Calculated properties

OH/H-terminated Si(100)-(2×1), one OH and one H per dimer with the OH all on one side of the row, with 2.5 OH per nm² replaced by Cl, removal of one surface atom as SiCl2(g), surface area of 1.18 nm² per cell by RPBE//r²SCAN+rVV10 (remark: not checked against measurements; an upper bound) → E_removal (easiest site found, any ligands from the surface) 4.34 eV
β-Si3N4(0001) with 6.0 NH2 and 6.0 NH per nm², in which F has replaced 4.0 NH2 per nm², removal of one surface atom as SiF4(g), surface area of 1.50 nm² per cell by r²SCAN+rVV10 (remark: not checked against measurements; an upper bound) → E_removal (easiest site found, any ligands from the surface) 12.90 eV
initially bare Mo(100), after adsorbing 10.1 F per nm², removal of one surface atom as MoF6(g), 0.79 nm² cell by r²SCAN+rVV10 (remark: not checked against measurements; an upper bound; r2SCAN+rVV10's magnetism here may be an artefact) → E_removal (easiest site found, any ligands from the surface) 9.16 eV
initially bare MgO(100), after adsorbing 8.5 HCl per nm², removal of one surface atom as MgCl2(g), 1.41 nm² cell by r²SCAN+rVV10 (remark: not checked against measurements; a rebuilt layer, which a real surface needn't reach; an upper bound) → E_removal (easiest site found, any ligands from the surface) 3.55 eV
H adsorbed on clean Al(100), coverage 0.8 nm⁻², removal of one surface atom as Al(g), surface area of 1.27 nm² per cell by rev-vdW-DF2//r²SCAN+rVV10 (remark: not checked against measurements; an upper bound) → E_removal (easiest site found, any ligands from the surface) 3.73 eV
AlN(10-10), with one OH on each top Al and one H on each top N, after adsorbing 8.6 HCl per nm², removal of one surface atom as AlCl3(g), surface area of 0.93 nm² per cell by r²SCAN+rVV10 (remark: not checked against measurements; a rebuilt layer, which a real surface needn't reach; an upper bound; the starting surface has a lower form) → E_removal (easiest site found, any ligands from the surface) 2.33 eV
surface-hydroxylated hexagonal La2O3(0001) with a rearranged, OH-bearing structure, after replacement of 7.5 × 10¹⁴ OH/cm² with F, removal of one surface atom as LaF3(g), surface area of 1.20 nm² per cell by HSE06//r²SCAN+rVV10 (remark: not checked against measurements; an upper bound) → E_removal (easiest site found, any ligands from the surface) 5.74 eV
Br adsorbed on clean Cu(100), coverage 3.9 nm⁻², removal of one surface atom as Cu(g), surface area of 1.01 nm² per cell by rev-vdW-DF2//r²SCAN+rVV10 (remark: not checked against measurements; an upper bound) → E_removal (easiest site found, any ligands from the surface) 3.94 eV
m-ZrO2(-111), clean before modification, with 6.8 O nm⁻² converted to 2 F each, removal of one surface atom as ZrF4(g), surface area of 1.33 nm² per cell by rev-vdW-DF2//r²SCAN+rVV10 (remark: not checked against measurements; an upper bound) → E_removal (easiest site found, any ligands from the surface) 3.03 eV
fluorinated wurtzite ZnO(0001), with 5.6 bridging F per nm², after adsorbing 7.4 HF per nm², removal of one surface atom as ZnF2(g), 1.08 nm² cell by HSE06//r²SCAN+rVV10 (remark: not checked against measurements; a rebuilt layer, which a real surface needn't reach; an upper bound; the polar slab has an unscreened field) → E_removal (easiest site found, any ligands from the surface) 2.63 eV
O adsorbed on clean Ru(10-10), coverage 13.1 nm⁻², removal of one surface atom as Ru(g), surface area of 0.92 nm² per cell by rev-vdW-DF2//r²SCAN+rVV10 (remark: not checked against measurements; an upper bound; r2SCAN+rVV10's magnetism here may be an artefact) → E_removal (easiest site found, any ligands from the surface) 8.15 eV
initially bare CoSi2(111), ending in a Si-Co-Si trilayer, after adsorbing 16.4 F per nm², removal of one surface atom as SiF4(g), 1.10 nm² cell by RPBE//r²SCAN+rVV10 (remark: not checked against measurements; a rebuilt layer, which a real surface needn't reach; an upper bound; r2SCAN+rVV10's magnetism here may be an artefact) → E_removal (easiest site found, any ligands from the surface) -0.55 eV
F-covered TiN(100) at a coverage of 22.4 F atoms/nm², starting from the clean surface, removal of one surface atom as TiF4(g), surface area of 0.71 nm² per cell by rev-vdW-DF2//r²SCAN+rVV10 (remark: not checked against measurements; a rebuilt layer, which a real surface needn't reach; an upper bound; the slab may be too thin) → E_removal (easiest site found, any ligands from the surface) 2.58 eV
surface formed by adsorbing 14.2 Br per nm² on clean NiSi(010) (Miller indices in the Pnma cell whose shortest axis is b), removal of one surface atom as NiBr2(g), surface area of 1.13 nm² per cell by rev-vdW-DF2//r²SCAN+rVV10 (remark: not checked against measurements; a rebuilt layer, which a real surface needn't reach; an upper bound; the starting surface has a lower form) → E_removal (easiest site found, any ligands from the surface) 2.97 eV
1L-MoS2 after S → 2 O exchange at 11.5 S sites per nm², removal of one surface atom as MoO3(g), surface area of 1.40 nm² per cell by HSE06//r²SCAN+rVV10 (remark: not checked against measurements; a rebuilt layer, which a real surface needn't reach; an upper bound) → E_removal (easiest site found, any ligands from the surface) 4.94 eV
α-SiO2(0001) (quartz, bare siloxane termination + 2.8 adsorbed HCl per nm²), removal of one surface atom as SiCl4(g), surface area of 1.44 nm² per cell by RPBE//r²SCAN+rVV10 (remark: not checked against measurements; a rebuilt layer, which a real surface needn't reach; an upper bound) → E_removal (easiest site found, any ligands from the surface) 5.21 eV